Simulation summary

crystal, system, method, remark, relative energy of the initial state (zero: separated neutral dangling bond and HCl gas molecule) [eV]
"dangling bond on an In atom bonded to two As and one O, close to the interface of In-terminated InAs(001) with HfO2", "0.3 Å into the InAs from interface 1, the upper cation-terminated (001) face of InAs against HfO2, total charge 0, reaction: In• + HCl → In-Cl + H", r2SCAN+rVV10, "one path at one site in one model; the released atom ends up bonded, not free; the start is hardly a minimum; not checked against measurements", 0.40
germanium dangling bond back-bonded to three germanium atoms near the interface of HfO2 with Ge(001), "0.7 Å into the Ge from interface 2, the lower (001) face of Ge against HfO2, total charge 0, reaction: among the atoms of Ge• + HCl, a step that breaks Ge-Ge, Hf-O and O-H and forms Ge-H and Hf-Cl", HISS, one path at one site in one model; an end point may not be fully relaxed; not checked against measurements, -1.37